First-principles data

compound, symmetry, case, theory, remark, result
CaLaNiCu, Amm2, -, DFT (PBEsol), -, formation energy -0.2 eV per atom
PbCd3Se2Te2, "Cm, No. 8", -, OFR2, -, formation energy -0.5 eV per atom
HfSnO4, "Cmmm, No. 65", -, hybrid DFT (HSE06), -, computed smallest direct gap 4.148 eV
Ca6Al3GaAs8, "P1, No. 1", -, DFT (PBEsol), doubtful, mean electronic relative permittivity 10.58; long-wavelength refractive index (mean over directions) 3.253
InGaS2Se, "Cmc21, No. 36", -2.25% [010] uniaxial strain, GW (G0W0@r²SCAN), -, computed band gap 2.5 eV
LaCuAuAg, R3m, -, DFT (r2SCAN), -, resistivity from phonons at 300 K (in the basal plane) 25.27 μΩ cm; resistivity from phonons at 300 K (along c) 54.35 μΩ cm; electron-phonon coupling constant λ 0.453; electrons' mean free path at 300 K 5.299 nm
LiLa2RuO6, C2/m, -, SevenNet-l3i5 (machine-learned potential), not the ground state; without LO-TO splitting, highest zone-center phonon 641 cm⁻¹
CSi3, "P-3m1, No. 164", -, DFT (PBEsol), -, lowest optical phonon at the zone centre (negative if imaginary) 90.89 cm⁻¹
GeSe2 (germanium diselenide), "I-42d, No. 122", biaxially strained by -1.5% in the (110) plane, PET-MAD-S 1.6 (machine-learned potential), -, "energy relative to the unstrained cell 1.745 meV/atom; mean in-plane stress, positive in tension -0.659 GPa"
Mo3WO12, "Cm, No. 8", -, DFT (PBEsol), doubtful, mean electronic relative permittivity 5.875; long-wavelength refractive index (mean over directions) 2.424
ScAsO3, "R3m, No. 160", -, r²SCAN+D3(BJ)-ATM, -, formation energy -2.6 eV per atom
Ir4GeSi, "P4/mmm, No. 123", -, r²SCAN+rVV10, -, volume 15 Å³ per atom
PbGe7, "I-42m, No. 121", -, DFT (PBEsol), without LO-TO splitting, highest zone-center phonon 271 cm⁻¹
ZrMoSi4C6, "Pmm2, No. 25", -, DFT (PBEsol), -, bulk modulus 208 GPa
Cs2SbOF5, "I4mm, No. 107", -, DFT (r2SCAN), -, electron effective mass 0.77 electron masses
hcp cobalt, -, +2% [1-100] uniaxial strain, HSEsol, doubtful: the result may have an error that comes from the set-up or the analysis; without LO-TO splitting, highest zone-center phonon 186 cm⁻¹